Within PET-OMat-S (machine-learned potential), Ga₂B₃N₃P₂ (space group Cm) (remark: without LO-TO splitting) is found to have a highest zone-center phonon frequency of 985 cm-1.